DFT results

formula, space group, case, functional, result
ZrTa, "Cmmm, No. 65", -, PBEsol, lattice parameter along the a axis 3.370 Å; cell length b 4.727 Å; c 4.880 Å; crystallographic density Dx 11.63 g/cm^3; average nearest-neighbor distance 2.903 Å; shortest interatomic distance 2.903 Å
TaZnB₄, "Pmmm, No. 47", "substitutional C on the B site (site 2 of 2), 3.12% C doping", PBE, lattice parameter along the a axis 3.054 Å; cell length b 3.380 Å; c 5.309 Å; avg. dopant–NN distance (3 neighbors) 1.679 Å; relative change in mean atomic volume -0.093 %
InGa₂AsSb₂, "P3m1, No. 156", "substitutional P on the As site, 1 of 4 replaced", PBEsol, lattice parameter along the a axis 4.303 Å; c 10.61 Å; avg. dopant–NN distance (4 neighbors) 2.523 Å; relative change in mean atomic volume -0.878 %
GeSc₂Te₄, "I-4m2, No. 119", -, LDA, lattice parameter along the a axis 5.755 Å; c 11.40 Å; crystallographic density Dx 5.918 g/cm^3; average nearest-neighbor distance 2.852 Å; average distance from Te to its 4 nearest neighbors 2.871 Å
rock-salt LaAs, Fm-3m, "Ca substituting for La, 12.5% Ca", PBE, lattice parameter along the a axis 6.179 Å; avg. dopant–NN distance (6 neighbors) 3.095 Å; relative change in mean atomic volume -0.735 %
BiSb3Se6, R3m, -, PBE+D3(BJ), lattice parameter along the a axis 4.054 Å; c 56.28 Å
ordered Si₂.₅Ge₀.₅C₂, "Cm, No. 8", "substitutional N on the C site (site 4 of 4), 12.5% N doping", r²SCAN, lattice parameter along the a axis 10.72 Å; cell length b 3.165 Å; c 7.987 Å; avg. dopant–NN distance (4 neighbors) 1.937 Å; relative change in mean atomic volume -0.903 %
ordered Ge₁.₅Si₁.₅N₄, "Pm, No. 6", -, LDA, lattice parameter along the a axis 7.783 Å; cell length b 2.979 Å; c 7.808 Å
ordered SnS₀.₅Se₀.₅Te, "P3m1, No. 156", "substitutional I on the Te site (site 2 of 2), 1 of 8 replaced", PBE+D3(BJ), lattice parameter along the a axis 3.942 Å; c 12.33 Å; avg. dopant–NN distance (3 neighbors) 3.102 Å; relative change in mean atomic volume 1.297 %
In2GaAlAs4, R3m, "Si substituting for Ga, 1 in 4", PBEsol, lattice parameter along the a axis 4.169 Å; c 40.74 Å; avg. dopant–NN distance (4 neighbors) 2.450 Å; relative change in mean atomic volume 0.214 %
Ge3N4, P31c, "S substituting for N (site 1 of 4), 1 in 16", PBEsol, lattice parameter along the a axis 8.396 Å; c 6.099 Å; avg. dopant–NN distance (3 neighbors) 2.239 Å; relative change in mean atomic volume 6.102 %
ScCd₃, "P6₃/mmc, No. 194", "substitutional W on the Sc site, 1 of 6 replaced", PBEsol, lattice parameter along the a axis 6.205 Å; c 4.807 Å; avg. dopant–NN distance (12 neighbors) 3.008 Å; relative change in mean atomic volume -2.251 %